Calculated properties

Compound, Case, Method, Remark, Result
oxygen vacancy in amorphous indium–gallium–zinc oxide (In:Ga:Zn atomic ratio 2:1:2), "161-atom model no. 4, E_F = E_CBM, chemical potential from ½O₂", HSE06 (relaxed in HSE06), a learned potential made the glass; not checked against measurements; corrected for the glass's own relaxation, "formation plus migration energy for long-range diffusion, from the lowest-energy site, charge state +2 3.23 eV"
SiH₃N(CH₃)₂ adsorbed at the Ru/Si-terminated (110) face of CsCl-type RuSi, -, rev-vdW-DF2, -, shortest N–Si bond length between adsorbate and surface 2.09 Å; shortest Si–Ru bond length between adsorbate and surface 2.38 Å; shortest Si(adsorbate)–Si(surface) bond length 2.65 Å; shortest H–Ru bond length between adsorbate and surface 1.69 Å; intramolecular C–N bond length of the adsorbed species 1.48 Å; intramolecular N–Si bond length of the adsorbed species 1.85 Å
the reaction CCHCHC* → 2 CHC* on Al/Ir-terminated IrAl(110), -, harmonic transition-state theory on rev-vdW-DF2, this method missed its lab check on barriers, "log10 k_f(200 °C) in s⁻¹ -5.3; log10 k_f(300 °C) in s⁻¹ -1.9; log10 k_f(400 °C) in s⁻¹ 0.4; lg(k_rev/s⁻¹) at 300 °C, site-normalised, unit coverages 2.8"
decomposition of adsorbed RhH(PF₃)₄ to adsorbed RhH(PF₃)₃ and adsorbed PF₃ on Rh(111) with 5.1 preadsorbed P atoms per nm², cell cross-section 1.57 nm^2, harmonic transition-state theory on rev-vdW-DF2, this method missed its lab check on clean surfaces' barriers, log10 k_f(200 °C) in s⁻¹ 3.7; log10 k_f(300 °C) in s⁻¹ 5.4; log10 k_f(400 °C) in s⁻¹ 6.6; log10 of the reaction probability per gas-surface collision at 300 °C -8.2
the gas-phase reaction Cd(OH)2 → Cd(OH) + OH, -, PBE0-D3(BJ), -, "Cd-O internuclear distance to the outgoing ligand in the undissociated reactant 1.958 Å; total Wiberg-Mayer bond order to the dissociating ligand 0.52; relaxed force constant of the bond that breaks 301 N/m; Σq_Bader over the atoms of the leaving ligand, reactant state -0.58 e; unrelaxed electronic dissociation energy 342 kJ/mol"
the gas-phase reaction BCl3(CO) → BCl3 + CO, -, ωB97M-V//PBE0-D3(BJ), this method missed its lab check, "bond dissociation enthalpy, ΔH_298 -20.3 kJ/mol; Δ_rG (298 K, 1 bar) -63 kJ/mol; Δ_rG (500 K, 1 bar) -92 kJ/mol; Δ_rG (700 K, 1 bar) -121 kJ/mol"
Mo(110) (clean surface), "bis(tert-butylimido)bis(dimethylamido)molybdenum adsorbed on a full inhibitor layer of pyridine (bound by pyridine → C5H4N* + ½ H2; 4.6 per nm²), in-plane cell area 1.54 nm², pressure of the gas 10 Pa", transition-state theory on optB88-vdW//r²SCAN+rVV10, not checked against measurements; with estimated vibrations, "log₁₀ of the equilibrium fractional surface coverage of the undissociated molecule at 250 °C, reactions excluded -7.2"
gas-phase ion-pair formation e⁻ + Sn(nBu)Cl3 → SnCl3⁻ + nBu⁺ (rearranged) + e⁻, -, ωB97M-V//ωB97X-D3(BJ), not checked against measurements, 0 K thermochemical threshold energy 5.72 eV